## aluminum hafnium niobium oxide (AlHfNbO₆) in P4₂nm, (1 0 0)-oriented surface, film thickness 7.0 Å
r2SCAN meta-GGA results
electron affinity: 4.9 eV

## Pt₂S₃Se in Cm, sheet, 2-layer stack
WC results
remark: doubtful
electron affinity: 5.1 eV

## Al₂AsBi in I-42d, (1 1 0)-oriented surface, film thickness 6.4 Å
HSE12+SOC results
electron affinity: 4.6 eV

## lithium tin bromide (LiSnBr₃) in P2₁/m, (0 1 0)-oriented surface, film thickness 4.3 Å
r2SCAN meta-GGA results
electron affinity: 2.8 eV

## GaSiO₃ in P-31m, (11-20)-oriented surface, film thickness 7.0 Å
DFT (PBEsol) results
electron affinity: 4.1 eV

## lead cadmium zinc selenide (PbCd₂ZnSe₄) in Cm, (0 1 0)-oriented surface, film thickness 6.4 Å
r2SCAN meta-GGA results
electron affinity: 3.5 eV

## lead selenide in P6₃/mmc, (10-10)-oriented surface, film thickness 10.9 Å
DFT-LDA results
electron affinity: 4.7 eV
expt.: PbSe (Fm-3m): electron affinity 4.2 eV

## Rb3CoH6 in Fm-3m, (110) surface, 8.9 Å film
r²SCAN+rVV10 results
electron affinity: 1.6 eV

## CaPb₂O₂Cl₂ in C2/m, sheet, 2-layer stack
rVV10 results
electron affinity: 3.6 eV

## Ga₃AlP₃Sb in R3m, (11-20)-oriented surface, film thickness 4.0 Å
mBEEF results
electron affinity: 3.8 eV

## Pb₂CdO₂I₂, sheet
DFT (PBEsol) results
electron affinity: 3.1 eV

## cadmium tin selenide (CdSn₄Se₅) in I4/m, (1 0 0)-oriented surface, film thickness 9.3 Å
HSE06 hybrid DFT results
electron affinity: 3.5 eV

## cadmium selenide in Pmmn, (1 0 0)-oriented surface, film thickness 6.5 Å
DFT-LDA results
electron affinity: 4.7 eV
expt.: CdSe (hexagonal, P63mc): electron affinity 4.95 eV

## Tl4InBr5 in I4/m, (100) surface, 10.3 Å film
DFT-LDA results
electron affinity: 3.3 eV

## HfSn₃S₅Se₃ in Pm, sheet, number of layers: 1
HISS results
electron affinity: 5.6 eV

## copper zirconium sulfide (Cu₂ZrS₃), Se_S defect (next to 2 Cu and 2 Zr) in a sheet, 1 in every 18 substituted
DFT (PBEsol) results
electron affinity: 4.7 eV

## L-Mg₂NF, (0 0 1)-oriented surface, film thickness 5.0 Å
WC results
electron affinity: 2.4 eV

## hafnium tin selenide (Hf₂SnSe₆) in C2/m, sheet, 2-layer stack
optB86b-vdW results
electron affinity: 5.5 eV

## SrSnTeO₆ in P312, (11-20)-oriented surface, film thickness 8.0 Å
rVV10 results
electron affinity: 5.2 eV

## HNiOCl in R3m, (010) surface, 8.1 Å film
HSE06 hybrid DFT results
electron affinity: 3.6 eV

## MnOF₂ in P2₁/c, (0 1 0)-oriented surface, film thickness 4.9 Å
DFT (PBEsol) results
electron affinity: 5.6 eV

## orthorhombic copper cadmium germanium selenide, (1 1 0)-oriented surface, film thickness 10.4 Å
HSE06 hybrid DFT results
electron affinity: 3.7 eV

## silver antimony sulfide in P4mm, (1 0 0)-oriented surface, film thickness 11.0 Å
MS2 results
electron affinity: 4.0 eV

## cesium hexafluoroaurate in R-3m, (11-20)-oriented surface, film thickness 12.1 Å
HSE06 hybrid DFT results
electron affinity: 5.8 eV

## gallium dibromide, (001) film, t ≈ 10 Å, outermost Br atoms replaced with I
DFT-LDA results
electron affinity: 4.0 eV

## rubidium lithium iodide (Rb₃Li₂I₅) in Immm, (0 1 0)-oriented surface, film thickness 9.1 Å
HISS results
electron affinity: 1.7 eV

## Cd₃Zn₂SeTe₄ in Imm2, (0 1 0)-oriented surface, film thickness 8.8 Å
HSE06 hybrid DFT results
electron affinity: 3.7 eV

## YAlCO in P63mc, (11-20) surface, 8.6 Å film
BEEF-vdW results
electron affinity: 2.5 eV

## Sn₃S₄Se₂, sheet
DFT (PBEsol) results
remark: doubtful
electron affinity: 5.1 eV

## MgCd₄Se₂Te₃ in Cm, (0 1 0)-oriented surface, film thickness 8.9 Å
HSE06 hybrid DFT results
electron affinity: 3.7 eV

## Pb₄S₃Se in P2₁/m, (0 0 1)-oriented surface, film thickness 11.9 Å
DFT-LDA results
electron affinity: 3.6 eV

## strontium gold phosphide (SrAuP) in Immm, (1 0 0)-oriented surface, film thickness 8.6 Å
DFT (PBEsol) results
electron affinity: 3.4 eV